Calculated properties

HSE06 on r2SCAN geometries run on amorphous InGaZnO4 (a-InGaZnO4), Zn atom (neighbours O at 1.97, 2.05, 2.05 and 2.09 Å; H at 1.72 Å; nearest metal In at 2.91 Å; 1.72 Å from the defect) at interstitial H (charge -1; as H on metal; nearest metals Zn at 1.7 Å, In at 1.8 Å, Zn at 2.8 Å, In at 2.8 Å and Ga at 2.9 Å) (remark: such values missed their lab check; a learned potential made the glass; usually not the lowest form at this charge) finished: quadrupole coupling C_Q of ⁶⁷Zn = 21.1 MHz, field-gradient asymmetry η = 0.75